Calculated properties

| Compound | Case | Theory | Remark | Result |
|---|---|---|---|---|
| bare Ru(0001) | reaction HfCp(NMe2)3 → C11H22HfN3* + H* (by C-H scission; HfCp(NMe2)3 = (cyclopentadienyl)tris(dimethylamido)hafnium) at a full inhibitor layer of CF3COOH (bound by CF3COOH → C2O2F3* + ½ H2; 6.3 per nm²), less one molecule per cell,, 1.57 nm² cell | r2SCAN+rVV10 | not checked against measurements; the adsorbed precursor is ionized, so this holds only at about one per cell | transition-state energy relative to the adsorbed state 1.40 eV |
| H-passivated InN(0001) (2×2) surface with N adatoms | reaction Mg(C5H5)2(g) + H* → MgC5H5* + C5H6(g) (exchange with a surface group; the molecule's C atom bonds to the surface group's H atom, and the rest of the molecule stays on the surface) at a surface N adatom, 1.30 nm² supercell | rev-vdW-DF2//r2SCAN+rVV10 | not checked against measurements; a barrierless path may exist; a higher saddle may lie on the way; the saddle covers only a later part of the step | forward reaction barrier from the adsorbed state 1.36 eV; transition-state energy relative to the separated reactants 0.40 eV; reverse barrier from the adsorbed products 0.35 eV; overall barrier height, largest energy difference between any state and a later, higher one, counting desorption 1.56 eV |
| amorphous SiO2 with 4.1×10¹⁴ OH/cm² | reaction O-SiHCl2* + H2O → O-SiHCl(OH)* + HCl (co-reactant's ligand exchange; following O-H* + SiHCl3 → O-SiHCl2* + HCl; the grafted Si is bonded to one O of the surface), 1.45 nm² supercell | r2SCAN+rVV10 | this method missed its lab check on barriers; one patch of a glass that a learned potential made | forward reaction barrier from the adsorbed state 0.54 eV; transition-state energy relative to the separated reactants -0.02 eV; reverse barrier from the adsorbed products 0.61 eV; overall barrier height, largest energy difference between any state and a later, higher one, counting desorption 0.54 eV |
| Si(111) with all top-layer Si atoms singly H-terminated | reaction Si-H* + ZrCl4 → Si-ZrCl3* + HCl (ligand exchange on a hydrogen-ended surface), cell area 1.15 nm² | RPBE//r2SCAN+rVV10 | not checked against measurements | barrier height ΔE‡ referenced to the adsorbed reactant state 2.22 eV; transition-state energy relative to the separated reactants 2.52 eV; reverse barrier from the adsorbed products 0.32 eV; largest energy rise from any state to any later state along the reaction coordinate, including product desorption 2.52 eV |
| a-Hf2Si2O5N2 | reaction Si-N + NH3 → Si-NH2 + H-N of one molecule with one Si-N bond, N bound to 3 Si is displaced from Si with 2 O and 2 N ligands, at a single representative 1.7 Å bond forming Si–N–Si angles of 122° and 123° | r2SCAN on r2SCAN+rVV10 geometries | barely checked against measurements; a learned potential made the glass; other bonds change too; probably about 0.2 eV too low, to judge by coupled cluster on molecules; the search is unsure in glasses with a metal; includes the molecule's move from another atom, where it may react more easily; the attacked bond doesn't fully break; a higher saddle may lie on the way | ETS − E(lowest state of the molecule beside the bond) 3.65 eV |
| bare Cu(111) | reaction thiophene → C4H3S* + H* (by C-H scission), 0.88 nm² cell | RPBE//r2SCAN+rVV10 | r2SCAN+rVV10 missed its lab check on barriers | transition-state energy relative to the adsorbed state 1.44 eV; transition-state energy relative to the separated reactants 1.96 eV |
| hydroxylated m-ZrO2(-111), bridging OH coverage 4.5 nm⁻² | reaction C6H11* + H2O → C6H12O + H* at a full inhibitor layer of 3-hexyne (bound by hexyne + H* → C6H11*; 3.0 per nm²), surface cell area 1.33 nm² | rev-vdW-DF2//r2SCAN+rVV10 | r2SCAN+rVV10 missed its lab check on layers' densities and losses; a higher saddle may lie on the way | transition-state energy relative to the adsorbed state 2.63 eV; transition-state energy relative to the separated reactants 1.52 eV |
| β-Si3N4(0001) with 6.0 NH2 and 6.0 NH per nm² | reaction N-BCl2* + N2H4 → N-BCl(NHNH2)* + HCl (co-reactant's ligand exchange; following N-H* + BCl3 → N-BCl2* + HCl; the grafted B is bonded to one NH of the surface), 1.50 nm² cell | rev-vdW-DF2//r2SCAN+rVV10 | r2SCAN+rVV10 missed its lab check on barriers | forward reaction barrier from the adsorbed state 0.55 eV; transition-state energy relative to the separated reactants -0.49 eV; reverse barrier from the adsorbed products 0.17 eV; overall barrier height, largest energy difference between any state and a later, higher one, counting desorption 0.76 eV |